## the reaction CH3OH* → CH2OH* + H* on Ru(10-15) precovered with 2.2 tmm per nm², 1.35 nm² cell, tmm: trimethylenemethane
RPBE//rev-vdW-DF2 results
remark: the layer rearranges into a lower form than its reference; the layer has a lower arrangement that the search missed; the barrier may be far too high, as the path may not begin at the reactant's lowest pose; counts from the reactant's rearranged layer; the top may be too high, as its layer is in a higher form than the reactant's; the search may have missed a lower arrangement of the layer
activation barrier from the adsorbed reactant: 0.59 eV
reverse activation barrier from the separately adsorbed products: 0.71 eV

## decomposition of adsorbed RhCl(PF3) to adsorbed RhCl and adsorbed PF3 on the Rh(100) surface
rev-vdW-DF2 results
remark: this method missed its lab check; an earlier saddle may be higher
activation barrier from the adsorbed reactant: 0.12 eV

## H loss from cyclo[C(CHO)CHCHCHCH]* to the surface, giving cyclo[C(CO)CHCHCHCH]* + H*, on Ir(100)
r2SCAN+rVV10//rev-vdW-DF2 results
remark: the same calculation in rev-vdW-DF2 missed its lab check
activation barrier from the adsorbed reactant: 0.65 eV

## MoOF4* → MoOF3* + F* on Mo(110) precovered with 7.1 CH3/nm², 1.12 nm² cell
r2SCAN+rVV10//rev-vdW-DF2 results
remark: the same calculation in rev-vdW-DF2 missed its lab check on clean surfaces' barriers; the layer rearranges into a higher form than its reference, and a lower one may exist; the barrier may be too high, as the path starts above the reactants' lowest state
activation barrier from the adsorbed reactant: 0.41 eV

## the reaction CH3C(CH2)N* → CH3C(CH)N* + H* on Ni/Si-terminated NiSi(010) (axes b < a < c)
r2SCAN+rVV10//rev-vdW-DF2 results
remark: the same calculation in rev-vdW-DF2 missed its lab check
activation barrier from the adsorbed reactant: 1.27 eV

## the reaction TiCl4* → TiCl3* + Cl* on Al-terminated γ-TiAl(110) precovered with 8.8 H per nm², 1.37 nm² cell
RPBE//rev-vdW-DF2 results
activation barrier from the adsorbed reactant: 0.41 eV
energy of the transition state relative to the gas-phase reactant: -1.01 eV
energy of the transition state less that on the clean surface, both relative to the gas: -0.21 eV

## reaction Ni(CH2CHCH2)(Cp)* → Ni(cyclo[CCHCHCHCH])(CH2CHCH2)* + H* on Al/Ni-terminated NiAl(110) precovered with 2.1 CH3CH(CH2)CH3 per nm², 0.94 nm² cell
optB88-vdW//rev-vdW-DF2 results
remark: the same calculation in rev-vdW-DF2 missed its lab check on clean surfaces' barriers
activation barrier from the adsorbed reactant: 1.13 eV
energy of the transition state relative to the gas-phase reactant: 0.25 eV
energy of the transition state less that on the clean surface, both relative to the gas: 0.05 eV